Computed values

When AlIn2Mg2Rh (space group C2/m, no. 12) is calculated with HSE (remark: doubtful: the cell and its end members may not have kept one structure), the ΔH_mix relative to Mg2RhAl3 (R-3m) and Mg2RhIn3 (R-3m) is 23.03 meV per atom.